{"formula": "MgB2(0001)/ThO2(111) junction", "xc": "r2SCAN+rVV10", "remark": "this method failed a lab check: work of separation", "W_sep [J/m^2]": 1.16}
{"formula": "NiSi(001)/Na3OCl(100) junction", "xc": "r2SCAN+rVV10", "shortest film–substrate distance [angstrom]": 1.67, "dipole-induced potential shift at the interface [eV]": 2.40}
{"formula": "AlInP2(100) [zincblende (110)]/MgMoO4(110) heterojunction", "xc": "r2SCAN+rVV10 with HSE06 band edges", "valence-band edge of AlInP2 above that of MgMoO4 [eV]": 3.66, "conduction-band edge of AlInP2 above that of MgMoO4 [eV]": 0.734}
{"formula": "Sm2O2S(01-11) covered by Ag(111), coincidence cell 2", "xc": "r2SCAN+rVV10 with HSE06 band edges", "remark": "this method failed a lab check: a barrier's change between two metals on one substrate; 4f levels left out", "Ec − EF at the interface [eV]": 1.51, "EF − Ev at the interface [eV]": 2.43}
{"formula": "AlN(11-20)/CuInSe2(101) junction", "xc": "r2SCAN+rVV10", "W_sep [J/m^2]": 0.742, "shortest film–substrate distance [angstrom]": 2.21, "dipole-induced potential shift at the interface [eV]": -0.410}
{"formula": "LuNbO4(110)/BeO(11-20) junction", "xc": "r2SCAN+rVV10", "W_sep [J/m^2]": 1.12, "shortest film–substrate distance [angstrom]": 1.61, "dipole-induced potential shift at the interface [eV]": -1.47}
{"formula": "Ca(100)/Ca2Sn(001) junction", "xc": "r2SCAN+rVV10", "remark": "this method failed a lab check: work of separation", "W_sep [J/m^2]": 0.927}
{"formula": "KErS2(10-14)/WSe2(0001) heterojunction", "xc": "r2SCAN+rVV10 with HSE06 band edges", "remark": "4f levels left out", "valence-band edge of KErS2 above that of WSe2 [eV]": -0.393, "conduction-band edge of KErS2 above that of WSe2 [eV]": 1.39}